Computed values

| crystal | space group | case | functional | density of states within about 0.4 eV of the Fermi energy [states/eV per atom] | strain energy Es [meV per atom] | direction-averaged in-plane stress σip (positive for tension) [GPa] |
|---|---|---|---|---|---|---|
| Y6Ag4AlGa | C2/m | +2.4% biaxial strain in the (010) plane | HSE06 | 0.605 | 9.190 | 2.479 |